CrAu₃ (111) (space group Pm3̄m, cubic), slab: large; RPBE; adsorption energy of N by RPBE: 1.02 eV
lanthanum monogermanide (LaGe) (space group Pnma, orthorhombic), (001) facet; RPBE; adsorption energy of N by RPBE: -1.22 eV
Ca₂Cu₂Ga (001) (space group Immm, orthorhombic); RPBE; adsorption energy of N by RPBE: -0.27 eV
Ta₃W₄ (space group I4/mmm, tetragonal), slab: large; RPBE (remark: −1.94 eV on another face); adsorption energy of N by RPBE: -2.17 eV